formula & symmetry & functional & EFG Vzz (P) [×10²¹ V/m²] & η of the EFG at P \\
\hline
Rb₃PO₄·7H₂O & P2₁, No. 4 & r²SCAN & 0.66 & 0.42 \\